Simulation summary

We ran scalar-relativistic MP2 on an isolated pair of neutral Re and Ir atoms (lowest electronic state found, relative to the separate atoms) (remark: not checked against measurements) and found that its two-body interaction energy at 0.45 Å separation is 7594.8 eV and its two-body interaction energy at 0.5 Å separation is 5336.1 eV.
When an isolated neutral Tc–Re atom pair (ΔE = E_pair − ΣE_atom, lowest electronic state identified) is calculated with scalar-relativistic CCSD(T) (remark: not checked against measurements; lacks spin-orbit coupling, which matters here; less sure, as one determinant describes the pair poorly), the two-body interaction energy at 1.2 Å separation is 80.31 eV and the two-body interaction energy at 1.6 Å separation is 5.776 eV.